Simulation summary

According to PBE+D3(BJ), a sheet of PbHfNP (R3m) (1 layer) has a heat of formation of -0.5 eV atom⁻¹. At the vdW-DF-C09 level, a sheet of Hf<sub>2</sub>TiSnS<sub>8</sub> shows a CBM depth below vacuum of 5.6 eV. At the DFT (PBEsol) level, monoclinic YNbO<sub>4</sub> (P2<sub>1</sub>, monoclinic) shows a hole effective mass m<sub>h</sub>* harmonically averaged over directions of 1.756 mₑ. According to r2SCAN+D3(BJ), a sheet of tetragonal CdTeMoO<sub>6</sub> (P-42<sub>1</sub>m, tetragonal) (1L) has an average electron effective mass of 1.06 mₑ.